Formula  Symmetry  Case  Functional  Remark  E<sub>vac</sub> − E<sub>VBM</sub> [eV]
Li<sub>2</sub>BaSiTe<sub>4</sub>(100) surface  #121  3.7 Å film  DFT-LDA  -  5.44
In<sub>5</sub>AsSb<sub>4</sub>(100) surface  #44  9.1 Å film  DFT (PBEsol)  -  4.64
Li<sub>2</sub>CaBr<sub>4</sub>(110) surface  #12  8.1 Å film  DFT (PBEsol)  -  7.06
Ag<sub>5</sub>Te<sub>2</sub>Se(110) surface  #15  8.7 Å film  DFT (PBEsol)  -  5.25
K2LiInAs2  Cmce  (110) surface, 14.8 Å film  PBEsol+D3(BJ)  -  3.33
beta-NaFeO2-type MgSnN<sub>2</sub>(100) surface  -  11.8 Å film  hybrid DFT (HSE06)  -  5.31
Al<sub>2</sub>Si<sub>2</sub>P<sub>3</sub>Br<sub>3</sub>  #157  sheet, 2 layers  r2SCAN+D3(BJ)  doubtful  6.37
Sn3S2Se4  -  neutral Sn vacancy (next to 1 S and 5 Se) in a sheet, 27-atom cell  hybrid DFT (HSE06)  doubtful  6.00
BaMoF<sub>6</sub>(11-20) surface  #166  11.2 Å film  r2SCAN+D3(BJ)-ATM  -  5.53
HfSe(100) surface  #109  10.6 Å film  hybrid DFT (HSE06)  -  4.24
SrPtTeO<sub>6</sub>(11-20) surface  #149  5.2 Å film  hybrid DFT (HSE06)  -  7.19
Sr<sub>5</sub>N<sub>2</sub>S<sub>2</sub>(010) surface  #12  9.7 Å film  DFT-LDA  -  3.28
LiGaSi<sub>2</sub>O<sub>6</sub>(001) surface  #15  7.4 Å film  DFT (PBEsol)  -  6.31
In2Al3P2As3  Imm2  (100) surface, 6.1 Å film  hybrid DFT (HSE06)  -  5.52
InGa3TeSe3  Cm  sheet, 1 layer  r2SCAN+D4  doubtful  5.50
La<sub>2</sub>OSe<sub>2</sub>(100) surface  #36  8.3 Å film  hybrid DFT (HSE06)  -  4.97
LaZnSi(100) surface  #119  4.2 Å film  r2SCAN+SOC  -  2.88
Pt<sub>2</sub>S<sub>3</sub>Se  #12  sheet, 2 layers  r2SCAN+D3(BJ)  -  5.95
Cd<sub>3</sub>ZnS<sub>2</sub>Te<sub>2</sub>(11-20) surface  #156  8.5 Å film  hybrid DFT (HSE06)  -  6.10
HgGeSe(11-20) surface  #156  3.9 Å film  hybrid DFT (HSE06)  doubtful: this k-mesh is coarse for a metal  5.22
Rb2AgCoCl6  P-3m1  (10-10) surface, 17.8 Å film  N12-SX  -  5.78
Sr<sub>2</sub>TeBr<sub>2</sub>  #166  sheet, 1 layer  optB88-vdW  -  6.04
Ag<sub>2</sub>RuBr<sub>6</sub>  #148  sheet, 2 layers  HSE06+D3(BJ)  -  6.98
RaGa2Br6  -  neutral Ra vacancy in a sheet, 36-atom cell  MS1  -  6.31
GaCl<sub>3</sub>  -  sheet  hybrid DFT (HSE06)  -  8.94
Cs<sub>2</sub>AuBr<sub>7</sub>(100) surface  #139  11.9 Å film  hybrid DFT (HSE06)  -  6.95
Ga<sub>4</sub>N<sub>3</sub>P  -  (11-20) film, about 8 Å thick (on the ordered crystal's own axes), with Sb for the outermost P  HSE12  -  5.21
Ca<sub>2</sub>WO<sub>5</sub>(001) surface  #5  16.1 Å film  BEEF-vdW  -  5.65
ZnReF6  R-3  (11-20) surface, 10.3 Å film  DFT (r2SCAN)  -  6.22
PbI<sub>2</sub>  -  Sn<sub>Pb</sub> center in a sheet, 1 in 12  HISS  -  6.85
MgAl<sub>2</sub>Se<sub>4</sub>  #166  sheet, 1 layer  DFT-LDA  -  5.06
ZnSb<sub>2</sub>(001) surface  #14  12.9 Å film  hybrid DFT (HSE06)  -  5.18